gaseous P(NMe2), name: (dimethylamido)phosphorus by ωB97M-V//ωB97X-D3(BJ) → change in the cation's energy on relaxing from the neutral's geometry -0.08 eV, change in the anion's energy on relaxing from the neutral's geometry -0.13 eV
gaseous SiF3(NEt2), name: (diethylamino)trifluorosilane by ωB97M-V//ωB97X-D3(BJ) → change in the cation's energy on relaxing from the neutral's geometry -0.53 eV
gaseous MoCl3(PMe3)2, name: trichlorobis(trimethylphosphine)molybdenum by ωB97M-V//ωB97X-D3(BJ) → change in the cation's energy on relaxing from the neutral's geometry -0.86 eV, change in the anion's energy on relaxing from the neutral's geometry -0.41 eV
gaseous HfO(OH), name: hydroxooxohafnium by ωB97M-V//ωB97X-D3(BJ) → change in the cation's energy on relaxing from the neutral's geometry -0.13 eV, change in the anion's energy on relaxing from the neutral's geometry -0.04 eV
gaseous SiH(NHtBu), name: (tert-butylamido)hydridosilicon by ωB97M-V//ωB97X-D3(BJ) → change in the cation's energy on relaxing from the neutral's geometry -0.39 eV
gaseous MoO2EtCl, name: chloro(ethyl)dioxomolybdenum by ωB97M-V//ωB97X-D3(BJ) → change in the cation's energy on relaxing from the neutral's geometry -0.69 eV, change in the anion's energy on relaxing from the neutral's geometry -0.63 eV
gaseous SiCl2(NEtMe), name: dichloro(ethylmethylamido)silicon by ωB97M-V//ωB97X-D3(BJ) → change in the cation's energy on relaxing from the neutral's geometry -1.18 eV, change in the anion's energy on relaxing from the neutral's geometry -1.13 eV
gaseous HfCl3(NHMe), name: trichloro(methylamido)hafnium by ωB97M-V//ωB97X-D3(BJ) → change in the cation's energy on relaxing from the neutral's geometry -0.60 eV, change in the anion's energy on relaxing from the neutral's geometry -0.64 eV
gaseous RhHCl, name: chlorohydridorhodium by ωB97M-V//ωB97X-D3(BJ) → change in the cation's energy on relaxing from the neutral's geometry (the cation is rearranged) -1.59 eV, change in the anion's energy on relaxing from the neutral's geometry -0.57 eV
gaseous SiH2(tBu), name: (tert-butyl)dihydridosilicon by ωB97M-V//ωB97X-D3(BJ) → change in the cation's energy on relaxing from the neutral's geometry -1.05 eV, change in the anion's energy on relaxing from the neutral's geometry -0.54 eV
gaseous IrH(PF3)2, name: hydridobis(trifluorophosphine)iridium by ωB97M-V//ωB97X-D3(BJ) → change in the cation's energy on relaxing from the neutral's geometry -1.16 eV, change in the anion's energy on relaxing from the neutral's geometry -0.65 eV
gaseous ZrMeCl3, name: trichloro(methyl)zirconium by ωB97M-V//ωB97X-D3(BJ) → change in the cation's energy on relaxing from the neutral's geometry -0.91 eV, change in the anion's energy on relaxing from the neutral's geometry -0.55 eV